When Fe3Co2Ni [P2/m] (ε_biax = -1% in the (100) plane) is calculated with MEAM (force field), the E_strained − E_unstrained is 2.807 meV/atom and the average in-plane stress (tensile positive) is -3.956 GPa.
When HfNbSn2Te8 [Cm] is calculated with LDA, the density of electronic states g(E) within roughly 0.4 eV on either side of the Fermi level is 0.505 states/eV per atom.
When Cd3ZnS3Se [R3m] (ε_biax = +1.6% in the (10-10) plane) is calculated with PBEsol+D3, the E_strained − E_unstrained is 3.249 meV/atom and the average in-plane stress (tensile positive) is 1.425 GPa.
When a freestanding sheet of MoSeTe is calculated with optB88-vdW (remark: doubtful), the VBM depth below vacuum is 5.63 eV.
We ran PBE on Sc3In2N5 [I4/mmm] (+1.5% [001] uniaxial strain) and found that its average lateral strain is -0.389 %.
When a freestanding sheet of AsTeCl is calculated with PBE, the E_vac − E_CBM is 4.28 eV.
We ran PBE0@PBE on TlCaF3 [Pm-3m] and found that its theoretical band-gap energy is 6.57 eV.
When ScSi2NbO8 [I-4m2] (ε_biax = -2.4% in the (110) plane) is calculated with r²SCAN, the theoretical band-gap energy is 3.37 eV.
When NbSiC2 [P3m1] is calculated with PBEsol, the D_calc is 4.957 g/cm^3, the average distance from each atom to its closest neighbor is 1.958 angstrom, the lattice constant a is 3.213 angstrom, the lattice constant c is 16.30 angstrom and the ⟨dNN⟩ (Nb site, 4-fold coordination) is 2.056 angstrom.
We ran PET-OMAD-S (machine-learned potential) on zinc blende silver(I) chloride (+2% [110] uniaxial strain) and found that its E_strained − E_unstrained is 0.283 meV/atom and its tension-positive uniaxial stress is 0.206 GPa.
We ran PBE on MgH2 [P42/mnm] (at 16 GPa) and found that its lattice constant a is 4.121 angstrom, its lattice constant c is 2.887 angstrom, its D_calc is 1.783 g/cm^3 and its average distance from each atom to its closest neighbor is 1.782 angstrom. Measurements on MgH2 (tetragonal, P42/mnm) at ambient pressure find a density of 1.45 g/cm³ (298 K).
We ran PBE on Pd2Si [P63/mmc] (at 6 GPa) and found that its theoretical band-gap energy is 0.00 eV. Experiment gives Pd2Si (P-62m) at ambient pressure a band gap of 0 eV (a metal, no gap).